Ta$_2$Cr (I4/mmm, no. 139), -0.5% uniaxial strain parallel to [110] by MACE-MPA-0 (machine-learned potential) → strain energy 0.247 meV atom⁻¹, uniaxial tensile stress (negative in compression) -0.983 GPa
Pb5SO8 (P21/c), +1% biaxial strain in the (001) plane by DFT (PBEsol) → minimum optical phonon frequency ω$_{min}$ at the Γ point (imaginary modes negative) 24.63 1/cm